First-principles data

When monoclinic InZnSiN$_{3}$ (Cc) is calculated with PBEsol+D3, the theoretical band gap E$_{g}$ is 1.6 eV.

We ran PBEsol+D3 on a sheet of InGaTe$_{2}$ (bilayer, one layer rotated by 180°, Te at the hollow site) (remark: doubtful) and found that its EA is 4.2 eV.

When Si3CSn2 (Cm) is calculated with MACE-MPA-0 (machine-learned potential), the cell volume per atom is 19 Å^3/atom.

We ran PBEsol on trigonal GdYO$_{3}$ (P3m1) and found that its formation energy per atom is -3.6 eV per atom.